PBEsol run on trigonal Li3AgLu4Se8 (space group P-3m1) finished: G_VRH = 29.19 GPa, modulus of elasticity (Hill average) = 73.66 GPa, elastic stiffness constant C11 = 106.2 GPa, elastic stiffness constant C12 = 35.74 GPa, elastic stiffness constant C13 = 22.68 GPa
r2SCAN run on Hf2SiGeO8 (space group I-4m2) finished: G_VRH = 106.6 GPa, modulus of elasticity (Hill average) = 277.6 GPa, elastic stiffness constant C11 = 427.4 GPa, elastic stiffness constant C12 = 83.90 GPa, elastic stiffness constant C13 = 154.1 GPa
PET-OMat-S (machine-learned potential) run on orthorhombic ordered Pt2Si0.5Ge0.5 (space group Pmn21) finished: G_VRH = 31.28 GPa, modulus of elasticity (Hill average) = 88.25 GPa, Poisson's ratio (Voigt–Reuss–Hill average) = 0.411, longitudinal sound velocity v_l (polycrystalline) = 3.630 km/s, speed of sound (shear waves, polycrystal) = 1.413 km/s, elastic Debye temperature θ_D = 191.0 K
HSE06+D3(BJ) run on triclinic C10Br22 (space group P-1) (remark: doubtful: the cells may differ in a second way, such as a distortion that only some of them made, so their differences needn't come from the stated change) finished: G_VRH = 5.21 GPa, modulus of elasticity (Hill average) = 13.52 GPa
SevenNet-0 (machine-learned potential) run on Mn3PdNi4 (space group I4/mmm) (remark: doubtful: it relaxed to a cell whose proportions differ from the given one's by over 8%) finished: G_VRH = 48.92 GPa, modulus of elasticity (Hill average) = 132.2 GPa, elastic stiffness constant C11 = 204.4 GPa, elastic stiffness constant C12 = 123.2 GPa, elastic stiffness constant C13 = 123.8 GPa, elastic stiffness constant C33 = 181.4 GPa
PET-MAD-S 1.6 (machine-learned potential) run on tetragonal In4NPAs2 (space group P-4m2) finished: G_VRH = 32.14 GPa, modulus of elasticity (Hill average) = 83.99 GPa, elastic stiffness constant C11 = 125.7 GPa, elastic stiffness constant C12 = 35.37 GPa, elastic stiffness constant C13 = 57.79 GPa, elastic stiffness constant C33 = 98.59 GPa
PET-OMat-S (machine-learned potential) run on orthorhombic Mg3HgS3Se (space group Amm2), constrained to the Cd3HgS3Se lattice finished: G_VRH = 17.92 GPa, modulus of elasticity (Hill average) = 45.64 GPa, Poisson's ratio (Voigt–Reuss–Hill average) = 0.274, longitudinal sound velocity v_l (polycrystalline) = 4.104 km/s, speed of sound (shear waves, polycrystal) = 2.291 km/s, elastic Debye temperature θ_D = 252.2 K
PET-MAD-S 1.6 (machine-learned potential) run on Mg2AgF5 (space group Cmcm) finished: G_VRH = 30.83 GPa, modulus of elasticity (Hill average) = 81.55 GPa, Poisson's ratio (Voigt–Reuss–Hill average) = 0.323, longitudinal sound velocity v_l (polycrystalline) = 5.265 km/s, speed of sound (shear waves, polycrystal) = 2.694 km/s, elastic Debye temperature θ_D = 389.4 K
rev-vdW-DF2 run on monoclinic InSbS (space group C2/m) finished: G_VRH = 10.23 GPa, modulus of elasticity (Hill average) = 25.86 GPa, Poisson's ratio (Voigt–Reuss–Hill average) = 0.265
SevenNet-0 (machine-learned potential) run on tetragonal ordered Mg2Ga0.5In2.5 (space group P4/mmm) finished: G_VRH = 2.93 GPa, modulus of elasticity (Hill average) = 8.58 GPa, elastic stiffness constant C11 = 42.10 GPa, elastic stiffness constant C12 = 38.86 GPa, elastic stiffness constant C13 = 37.09 GPa, elastic stiffness constant C33 = 45.31 GPa
PBEsol run on orthorhombic Ir2PtAl3 (space group Cmmm) finished: G_VRH = 115.0 GPa, modulus of elasticity (Hill average) = 296.1 GPa, Poisson's ratio (Voigt–Reuss–Hill average) = 0.287, longitudinal sound velocity v_l (polycrystalline) = 5.374 km/s, speed of sound (shear waves, polycrystal) = 2.937 km/s, elastic Debye temperature θ_D = 407.5 K
MACE-MPA-0 (machine-learned potential) run on Sc4Pd4SnPb (space group P4/mnc) finished: G_VRH = 34.86 GPa, modulus of elasticity (Hill average) = 92.01 GPa, frequency of the highest optical mode at Γ in the computed cell = 211.9 cm-1, ΔE relative to the P4/m configuration = -1.848 meV per atom, Poisson's ratio (Voigt–Reuss–Hill average) = 0.320, longitudinal sound velocity v_l (polycrystalline) = 4.088 km/s